Calculated properties

We ran BEEF-vdW on rev-vdW-DF2 geometries on an ordered monolayer of the thiol C6H5F9S (R-SH → RS* + H*, R = 1H,1H,2H,2H-perfluorohexyl, H* on a surface anion) on bare rutile TiO2(110) (3.49 molecules per nm², 2 per cell) (remark: this kind of calculation missed its lab check; sensitive to the slab's thickness; such changes were mostly too negative; protons moved, so the layer isn't quite the equation's product) and found that its coating-induced vacuum level shift without band bending is 0.22 eV.

We ran r2SCAN-D4//ωB97X-D3(BJ) on the gas-phase dissociative ionization e⁻ + Nb(SiMe3)F4 → Nb(SiMe3)F3 + F⁺ + 2 e⁻ (remark: not checked against measurements) and found that its 0 K thermochemical threshold energy is 23.07 eV.

We ran rev-vdW-DF2 on SiH4 adsorbed on Mo(110) precovered with 2.3 (Cp) per nm² (1.75 nm² cell) (remark: this method missed its lab check on clean surfaces; an adsorbed state may be short-lived; it may split as it lands) and found that its adsorption energy E_ads (negative = bound) is -2.50 eV.

When H at a subsurface interstitial site of the Al/Ru-terminated RuAl(110) surface (the most weakly bound atom of an adsorbed layer of 10.5 H atoms/nm² (8 per cell), with the others left on the surface, most stable site up to 2.15 Å deep) is calculated with BEEF-vdW on rescaled rev-vdW-DF2 geometries (remark: the same calculation in rev-vdW-DF2 missed its lab check on pure metals), the E − E(H on surface) is 1.00 eV.